{"formula": "Si(100)-(2×1) passivated with one Cl per dimer atom (two per dimer)", "case": "etch step (*Si)2(*SiCl)SiCl → the surface without it + SiCl2(g) (SiCl2 leaving, with its neighbour's Cl), A = 1.18 nm² per surface cell", "xc": "HSE06-D3(BJ)//r2SCAN+rVV10", "remark": "r2SCAN+rVV10 missed its lab check on barriers; for the first to leave a perfect terrace; other bonds change too", "max_(i<j) (E_j − E_i) along the reaction path, including desorption [eV]": 5.78}
{"formula": "α-cristobalite SiO2(101) with 4.9 OCH3 per nm²", "case": "recoil ejection of O(CH3) from the surface, O(CH3) launched as a whole along the outward normal, its O having 1 bond to surface Si and lying 1.83 Å below the outermost atom, 1.63 nm² surface cell, T = 0 K", "xc": "r2SCAN molecular dynamics", "remark": "not checked against measurements; the threshold for a recoil of one of its atoms alone could be quite different", "recoil energy at the ejection threshold [eV]": 7.04, "ratio of the recoil energy threshold to the removal energy with atoms held fixed": 1.30}
{"formula": "rutile phase of TiO2", "case": "epitaxial (111) film, 0% in-plane biaxial strain, P42/mnm symmetry", "xc": "HSE06 on r2SCAN+rVV10 geometries", "remark": "not checked against measurements", "theoretical bandgap energy [eV]": 3.40}
{"formula": "amorphous InGaZnO4 surface at a coverage of 6.9 OH per nm²", "case": "surface In atom (bonded to 4 O, and to Cl of the adsorbate; 1.4 Å below the adsorbate-free surface's top heavy atom) beside intact adsorbed InCl3, θ = 0.86 nm⁻²", "xc": "r2SCAN+rVV10", "remark": "one small patch, and a learned potential made the glass; the surface is metastable, as it has a lower form; partly dissociated, with a bond stretched by over 18%; a bond of the surface opens", "smallest bonded In–O distance [Å]": 2.03, "In-O bond length (max) [Å]": 2.18, "In–Cl(ads) bond length [Å]": 2.50}
{"formula": "L11 PtCu", "sg": "R-3m", "xc": "RPBE + Boltzmann transport with electron-phonon scattering", "remark": "the same calculation in r2SCAN missed its lab check", "ρ_ph along the a axis at 295 K [μΩ-cm]": 3.23, "phonon-limited electrical resistivity along c at 295 K [μΩ-cm]": 4.97, "phonon-limited resistivity 3/Tr(σ) at 295 K [μΩ-cm]": 3.65, "electron mean free path λ at 295 K, from the ρλ product and the phonon-limited resistivity [nm]": 24.6}
{"formula": "TiSi2", "sg": "Fddd", "case": "dissolved Mn, rich limits set by the pure elements or spontaneous vacancies, ignoring other compounds", "xc": "r2SCAN", "remark": "not checked against measurements", "activation energy for interstitial diffusion at equilibrium under Ti-rich conditions, referenced to the most stable site [eV]": 2.53, "activation energy for interstitial diffusion at equilibrium under Si-rich conditions, referenced to the most stable site [eV]": 3.14}
{"formula": "cleavage of the B–O bond in the borosilicate glass model cluster B(OH)2-OSi(OH)3 by aqueous HCl", "case": "3 more waters included explicitly, 1 mol dm⁻³ etchant with its components already associated, proceeds associatively", "xc": "r2SCAN-D4/SMD//B3LYP-D4", "remark": "this method missed its lab check", "ΔG of the reactant complex vs. separated reactants (25 °C) [kJ mol⁻¹]": 3.7, "G_rel of the 1st TS (forming B–Cl bond, 25 °C, zero at separated reactants) [kJ mol⁻¹]": 74.8, "free energy of intermediate 1 (adduct) at 25 °C with respect to the separated reactants [kJ mol⁻¹]": 60.6, "Gibbs free energy of the second intermediate (adduct) relative to the separated reactants at 25 °C [kJ mol⁻¹]": 80.6, "free energy at 25 °C of the third activated complex (cleavage of the B-O bond) with the separated reactants taken as zero [kJ mol⁻¹]": 95.4, "G_rel of the product complex (25 °C, reference: infinitely separated reactants) [kJ mol⁻¹]": 66.1}
{"formula": "AlN", "case": "germanium atom occupying a nitrogen lattice site (GeN), net charge -1 e", "xc": "r2SCAN", "remark": "such values missed their lab check, which had only other elements", "initial-state Al 2p core-level binding energy shift relative to the pristine crystal, averaged over 3 atoms at 2.2 Å from the defect center (lower value of 2 inequivalent site types at that distance) [eV]": -1.06, "initial-state chemical shift of the aluminum 2p binding energy, referenced to the perfect lattice, for the atom with the higher value of 2 distinct kinds lying 2.2 Å from the centre of the defect [eV]": -0.82, "Al 2p initial-state CLS (binding-energy scale, perfect-crystal reference) of one atom at a distance of 2.9 Å from the defect centre [eV]": -0.03}